First-principles data

ωB97M-V without VV10//ωB97X-D3(BJ) predicts that gaseous TeMe(NHtBu) (name: (tert-butylamido)(methyl)tellurium) (remark: not checked against measurements) has an isotropic static electronic polarizability of 17.0 Å3.